Simulation summary

## O₈SnW₂ (space group P2/c)
r²SCAN results
electrons per atom (filled shells, Sn 5s): 0.6
band centre from the valence band top (filled shells, Sn 5s): -6.84 eV
electrons per atom (filled shells, Sn 5p): 0.8
band centre from the valence band top (filled shells, Sn 5p): -4.44 eV
electrons per atom (filled shells, W 5d): 3.1
band centre from the valence band top (filled shells, W 5d): -3.87 eV

## AuNbO₈P₂ (space group C2/m)
r²SCAN results
electrons per atom (filled shells, Au 5d): 9.5
band centre from the valence band top (filled shells, Au 5d): -0.86 eV
electrons per atom (filled shells, Nb 4d): 2.5
band centre from the valence band top (filled shells, Nb 4d): -6.20 eV
electrons per atom (filled shells, P 3p): 1.0
band centre from the valence band top (filled shells, P 3p): -6.69 eV

## cobalt(III) bromide (CoBr₃) (space group C2/m)
r²SCAN+U+rVV10 results
electrons per atom (filled shells, Co 3d): 7.3
band centre from the Fermi level (filled shells, Co 3d): -3.66 eV
electrons per atom (filled shells, Br 4p): 5.3
band centre from the Fermi level (filled shells, Br 4p): -2.09 eV

## As₂Co₃Zr (space group C2/m)
r²SCAN results
electrons per atom (filled shells, Zr 4d): 3.2
band centre from the Fermi level (filled shells, Zr 4d): -3.00 eV
electrons per atom (filled shells, Co 3d): 7.9
band centre from the Fermi level (filled shells, Co 3d): -2.03 eV
electrons per atom (filled shells, As 4s): 1.5
band centre from the Fermi level (filled shells, As 4s): -12.83 eV

## In₅LaRh₆ (space group Cmmm)
r²SCAN results
electrons per atom (filled shells, In 5s): 1.0
band centre from the Fermi level (filled shells, In 5s): -6.68 eV
electrons per atom (filled shells, In 5p): 2.0
band centre from the Fermi level (filled shells, In 5p): -3.83 eV

## CmCrPo2O (space group C2/m)
r²SCAN results
electrons per atom (filled shells, Po 6p): 4.4
band centre from the Fermi level (filled shells, Po 6p): -2.66 eV
electrons per atom (filled shells, O 2p): 4.8
band centre from the Fermi level (filled shells, O 2p): -5.08 eV

## As₃LaO₉ (space group Cmcm)
r²SCAN results
electrons per atom (filled shells, As 4p): 1.2
band centre from the valence band top (filled shells, As 4p): -6.24 eV
electrons per atom (filled shells, O 2p): 4.9
band centre from the valence band top (filled shells, O 2p): -3.05 eV

## Bi₂Hf₃MnZr₃ (space group P6̄2m)
r²SCAN results
electrons per atom (filled shells, Hf 5d): 3.1
band centre from the Fermi level (filled shells, Hf 5d): -1.78 eV
electrons per atom (filled shells, Zr 4d): 3.2
band centre from the Fermi level (filled shells, Zr 4d): -1.74 eV
electrons per atom (filled shells, Mn 3d): 5.7
band centre from the Fermi level (filled shells, Mn 3d): -2.53 eV

## Cs₂KP (space group P6₃/mmc)
r²SCAN+rVV10 results
electrons per atom (filled shells, Cs 5p): 5.9
band centre from the valence band top (filled shells, Cs 5p): -9.94 eV
electrons per atom (filled shells, K 3p): 6.0
band centre from the valence band top (filled shells, K 3p): -14.91 eV
electrons per atom (filled shells, P 3p): 4.8
band centre from the valence band top (filled shells, P 3p): -0.37 eV

## C₁₀H₁₁N₃OS (space group P1̄)
r²SCAN+rVV10 results
electrons per atom (filled shells, C 2p): 2.7
band centre from the valence band top (filled shells, C 2p): -4.85 eV
electrons per atom (filled shells, H 1s): 0.7
band centre from the valence band top (filled shells, H 1s): -5.07 eV
electrons per atom (filled shells, O 2p): 3.9
band centre from the valence band top (filled shells, O 2p): -5.68 eV

## BeCdS₂ (space group Pna2₁)
r²SCAN results
electrons per atom (filled shells, Cd 4d): 10
band centre from the valence band top (filled shells, Cd 4d): -7.56 eV
electrons per atom (filled shells, S 3p): 4.8
band centre from the valence band top (filled shells, S 3p): -2.26 eV

## Sr2Ni(PO4)2 (space group P21/c)
r²SCAN+U results
electrons per atom (filled shells, Ni 3d): 8.2
band centre from the valence band top (filled shells, Ni 3d): -2.44 eV
electrons per atom (filled shells, P 3p): 1.0
band centre from the valence band top (filled shells, P 3p): -5.11 eV
electrons per atom (filled shells, O 2p): 5.1
band centre from the valence band top (filled shells, O 2p): -2.87 eV

## InRh₄Y₃ (space group R3̄m)
r²SCAN results
electrons per atom (filled shells, Y 4d): 2.0
band centre from the Fermi level (filled shells, Y 4d): -2.76 eV
electrons per atom (filled shells, Rh 4d): 8.4
band centre from the Fermi level (filled shells, Rh 4d): -2.56 eV
electrons per atom (filled shells, In 5s): 1.1
band centre from the Fermi level (filled shells, In 5s): -6.47 eV

## Ba₆I₃SbTe₂ (space group C2/m)
r²SCAN+rVV10 results
electrons per atom (filled shells, Ba 5p): 6.0
band centre from the Fermi level (filled shells, Ba 5p): -15.00 eV
electrons per atom (filled shells, Sb 5s): 1.8
band centre from the Fermi level (filled shells, Sb 5s): -8.93 eV
electrons per atom (filled shells, Sb 5p): 5.0
band centre from the Fermi level (filled shells, Sb 5p): -2.12 eV

## BaGd₂O₇Sc₂ (space group P4₂/mnm)
r²SCAN results
electrons per atom (filled shells, Ba 5p): 5.9
band centre from the valence band top (filled shells, Ba 5p): -10.68 eV
electrons per atom (filled shells, Gd 5d): 1.2
band centre from the valence band top (filled shells, Gd 5d): -2.15 eV
electrons per atom (filled shells, Gd 4f): 7.1
band centre from the valence band top (filled shells, Gd 4f): -2.30 eV

## Cs₂P₂Ti (space group Ibam)
r²SCAN+rVV10 results
electrons per atom (filled shells, Cs 5p): 5.9
band centre from the valence band top (filled shells, Cs 5p): -9.58 eV
electrons per atom (filled shells, Ti 3d): 2.7
band centre from the valence band top (filled shells, Ti 3d): -1.95 eV
electrons per atom (filled shells, P 3p): 4.3
band centre from the valence band top (filled shells, P 3p): -1.84 eV

## C5H3N3O5 (space group Pna21)
r²SCAN+rVV10 results
electrons per atom (filled shells, C 2p): 2.4
band centre from the valence band top (filled shells, C 2p): -5.40 eV
electrons per atom (filled shells, H 1s): 0.6
band centre from the valence band top (filled shells, H 1s): -6.58 eV
electrons per atom (filled shells, O 2p): 4.4
band centre from the valence band top (filled shells, O 2p): -3.13 eV

## Ra2LuPoO6 (space group Fm-3m)
r²SCAN results
electrons per atom (filled shells, O 2p): 5.1
band centre from the Fermi level (filled shells, O 2p): -2.93 eV

## Au₃GaPd₆ (space group P2₁/m)
r²SCAN results
electrons per atom (filled shells, Pd 4d): 9.4
band centre from the Fermi level (filled shells, Pd 4d): -2.38 eV
electrons per atom (filled shells, Au 5d): 9.7
band centre from the Fermi level (filled shells, Au 5d): -3.95 eV
electrons per atom (filled shells, Ga 4s): 1.1
band centre from the Fermi level (filled shells, Ga 4s): -7.08 eV

## MnNa₂Se₆V₂ (space group C2/m)
r²SCAN results
electrons per atom (filled shells, Mn 3d): 5.3
band centre from the Fermi level (filled shells, Mn 3d): -3.69 eV
electrons per atom (filled shells, V 3d): 3.7
band centre from the Fermi level (filled shells, V 3d): -1.80 eV
electrons per atom (filled shells, Se 4p): 4.7
band centre from the Fermi level (filled shells, Se 4p): -3.01 eV

## C₁₂H₁₅O₂S₄Sb (space group P1̄)
r²SCAN+rVV10 results
electrons per atom (filled shells, C 2p): 2.8
band centre from the valence band top (filled shells, C 2p): -4.74 eV
electrons per atom (filled shells, O 2p): 4.2
band centre from the valence band top (filled shells, O 2p): -5.30 eV
electrons per atom (filled shells, S 3p): 4.2
band centre from the valence band top (filled shells, S 3p): -2.01 eV

## Rh₂YZn (space group Fm3̄m)
r²SCAN results
electrons per atom (filled shells, Y 4d): 2.2
band centre from the Fermi level (filled shells, Y 4d): -2.65 eV
electrons per atom (filled shells, Rh 4d): 8.6
band centre from the Fermi level (filled shells, Rh 4d): -1.97 eV
electrons per atom (filled shells, Zn 3d): 10
band centre from the Fermi level (filled shells, Zn 3d): -6.74 eV

## Gd4NS3Cl3 (space group P63mc)
r²SCAN results
electrons per atom (filled shells, S 3p): 4.7
band centre from the valence band top (filled shells, S 3p): -1.46 eV
electrons per atom (filled shells, Cl 3p): 5.4
band centre from the valence band top (filled shells, Cl 3p): -3.48 eV

## FeZn₂Zr₃ (space group P4/mmm)
r²SCAN results
electrons per atom (filled shells, Zr 4d): 3.4
band centre from the Fermi level (filled shells, Zr 4d): -1.86 eV
electrons per atom (filled shells, Fe 3d): 6.9
band centre from the Fermi level (filled shells, Fe 3d): -1.78 eV
electrons per atom (filled shells, Zn 3d): 9.9
band centre from the Fermi level (filled shells, Zn 3d): -7.25 eV

## Ca₄MgZn₂ (space group R3̄m)
r²SCAN results
electrons per atom (filled shells, Zn 3d): 10
band centre from the Fermi level (filled shells, Zn 3d): -7.11 eV

## GaNiSrZn₂ (space group Imm2)
r²SCAN results
electrons per atom (filled shells, Ga 4p): 3.2
band centre from the Fermi level (filled shells, Ga 4p): -2.35 eV

## C₁₄H₂₀N₂O₃ (space group C2)
r²SCAN+rVV10 results
electrons per atom (filled shells, N 2p): 3.6
band centre from the valence band top (filled shells, N 2p): -6.01 eV

## ordered Ni₃Ge₀.₅Si₀.₅ (space group P4/mmm)
r²SCAN results
electrons per atom (filled shells, Si 3p): 3.0
band centre from the Fermi level (filled shells, Si 3p): -5.12 eV

## Ga₅HfZn₂ (space group C2/m)
r²SCAN results
electrons per atom (filled shells, Ga 4p): 2.3
band centre from the Fermi level (filled shells, Ga 4p): -3.92 eV

## C11H11CdNO5 (space group P-1)
r²SCAN+rVV10 results
electrons per atom (filled shells, N 2p): 2.9
band centre from the valence band top (filled shells, N 2p): -3.98 eV
electrons per atom (filled shells, H 1s): 0.7
band centre from the valence band top (filled shells, H 1s): -4.93 eV
electrons per atom (filled shells, Cd 4d): 10
band centre from the valence band top (filled shells, Cd 4d): -6.04 eV

## F₈Li₂NpPu (space group I4̄)
r²SCAN+U results
electrons per atom (filled shells, Pu 5f): 5.2
band centre from the valence band top (filled shells, Pu 5f): -1.00 eV
electrons per atom (filled shells, F 2p): 5.6
band centre from the valence band top (filled shells, F 2p): -5.81 eV

## Hf2Pd3In (space group Cmmm)
r²SCAN results
electrons per atom (filled shells, In 5p): 2.4
band centre from the Fermi level (filled shells, In 5p): -3.21 eV